First-principles data

Fe<sub>3</sub>PdPtNi<sub>7</sub> in No. 47 | SevenNet-0 (machine-learned potential) | G<sub>VRH</sub>: 60.26 GPa | modulus of elasticity (Hill average): 161.7 GPa | Poisson's ratio from the Hill-averaged bulk and shear moduli: 0.341 | longitudinal acoustic velocity (polycrystalline average): 4.918 km s⁻¹ | shear sound speed (polycrystalline): 2.413 km s⁻¹ | Debye temperature from elastic constants: 354.7 K
MgSnO<sub>2</sub> in No. 107 | MACE-MPA-0+D3(BJ) (machine-learned potential) | G<sub>VRH</sub>: 26.54 GPa | modulus of elasticity (Hill average): 71.60 GPa | elastic tensor component C<sub>11</sub>: 119.3 GPa | elastic tensor component C<sub>12</sub>: 98.14 GPa | elastic tensor component C<sub>13</sub>: 44.38 GPa | elastic tensor component C<sub>33</sub>: 112.8 GPa